[r2SCAN] Eu3B2S6 (space group C2/c), europium-151 Mössbauer spectra: average isomer shift relative to EuF3 = -12.5 mm/s
[r2SCAN+rVV10 shifted to the HSE06 gap] K2MnSe2 (space group Ibam): refractive index na at 589 nm = 2.10, nb(589 nm) = 2.09, index of refraction along c at a wavelength of 589 nm = 2.22
[HSE06] Ta2Te3 (space group C2/m): calculated Eg = 0.00 eV
[r2SCAN] Sc10In3Te3 (space group P-62m) (remark: metallic, and in good metals electrons carry most of the heat): B/G = 1.56, vl = 5.07 km/s, transverse elastic wave velocity vt = 2.98 km/s, mean sound speed = 3.30 km/s, Debye characteristic temperature = 345 K, amorphous limit of the lattice thermal conductivity = 0.76 W/m·K
[r2SCAN] ZrNbRh6 (space group P63/mmc): 4d-projected electron count per Zr site in the occupied bands = 2.9, Zr 4d-band center vs. EF (occupied states) = -3.03 eV, 4d-projected electron count per Nb site in the occupied bands = 4.0, Nb 4d-band center vs. EF (occupied states) = -2.77 eV, 4d-projected electron count per Rh site in the occupied bands = 8.2, Rh 4d-band center vs. EF (occupied states) = -2.81 eV
[HSE06] BaRh2Si9 (space group C2/c): calculated min. direct gap = 0.54 eV, calculated band gap with SOC = 0.34 eV, calculated minimum direct band gap with spin-orbit coupling = 0.53 eV
[r2SCAN+rVV10] InSb3 (space group Cmcm): CIE 1976 lightness = 88, CIELAB a* = 1, b* = -2, C* = 2
[HSE06] C8H15Cl3HgN2 (space group Cc): calculated Eg = 4.46 eV
[r2SCAN+rVV10] Fr5AuPoO2 (space group P4/mmm): valence-band hole effective mass within the ab plane = 1.5 m₀, mh* (∥ c) = 20 m₀
[r2SCAN+rVV10] Sr2InAlTe5 (space group Cmc21): Bader volume averaged over Sr sites = 20.8 Å^3, Bader volume averaged over In sites = 20.9 Å^3, Bader volume averaged over Al sites = 8.3 Å^3, Bader volume averaged over Te sites = 44.9 Å^3
[r2SCAN+rVV10] Rb3Ag4Br9 (space group R-3m): formation energy from the elements = -0.98 eV atom⁻¹
[r2SCAN] RbLiV2O6 (space group C2/c): CBM effective mass = 4.30 m₀
[r2SCAN+rVV10] C20H24N4O8 (space group P-1): 2p-projected electron count per N site in the occupied bands = 3.6, occupied N 2p band center relative to the valence band maximum = -6.22 eV
[r2SCAN] Li2AgCaF8 (space group C2/m): average volume per atom = 12.6 Å³/atom
[r2SCAN+rVV10] Ca2BiAs2 (space group P4/mbm): 6s-projected electron count per Bi site in the occupied bands = 1.9, Bi 6s-band center vs. EF (occupied states) = -10.68 eV, 6p-projected electron count per Bi site in the occupied bands = 3.1, 4s-projected electron count per As site in the occupied bands = 1.8, As 4s-band center vs. EF (occupied states) = -9.81 eV, 4p-projected electron count per As site in the occupied bands = 4.4
[r2SCAN] PdZr2S4 (space group Cm): me* (DOS) = 1.0 m₀, effective density of states at the conduction band edge at room temperature = 2.6e+19 per cm³, CB1–CB2 separation = 0.32 eV, mh* = 0.94 m₀, effective hole mass for density of states calculations = 1.5 m₀, NV (300 K) = 4.6e+19 per cm³
[r2SCAN] Fe4ZnGe (space group C2/m): ρλ along the worst axis = 14.6 ×10⁻¹⁶ Ω m², transport spin polarisation = 68 %
[r2SCAN+rVV10] C20H24N2O6 (space group P-1): ΔE(VB1–VB2) = 0.19 eV
[r2SCAN+U] K2NaMnO4 (space group Fddd): C11 = 65.5 GPa, C12 = 26.0 GPa, C13 = 31.5 GPa, C22 = 83.1 GPa, C23 = 34.7 GPa, C33 = 61.9 GPa
[r2SCAN shifted to the HSE06 gap] LiGdOS (space group P4/nmm): n∞ = 2.19, high-frequency dielectric constant = 4.79, refractive index n (λ = 589 nm) = 2.26, birefringence in the long-wavelength limit = 0.077, Δn(589 nm) = 0.086, νd = 23
[r2SCAN+rVV10] Y4Bi3Te (space group I4/mmm): unscreened intraband plasma energy = 3.36 eV, unscreened plasma energy (minimum over polarisation directions) = 3.25 eV, lowest volume plasmon energy Ep = 0.87 eV, width of the transparent region above the plasmon frequency = 0.00 eV, solar absorptance at zero transmittance = 61 %, daylight transmittance of a 10 nm film = 36 %
[r2SCAN] anti-ThCr2Si2-type Ho2BiO2: reflectivity (450 nm) = 15 %, reflectivity (550 nm) = 49 %, reflectivity (633 nm) = 66 %, reflectivity (650 nm) = 66 %
[r2SCAN] MgZr5N6 (space group C2/m): daylight transmittance of a 10 nm film = 70 %, width of the hyperbolic frequency range = 0.00 eV, interband ε2 averaged over 800–2500 nm = 24
[r2SCAN] MnPd4Au (space group C2/m) (remark: metallic, and in good metals electrons carry most of the heat): B/G = 3.12, vl = 4.38 km/s, transverse elastic wave velocity vt = 2.08 km/s, mean sound speed = 2.34 km/s, Debye characteristic temperature = 280 K, amorphous limit of the lattice thermal conductivity = 0.77 W/m·K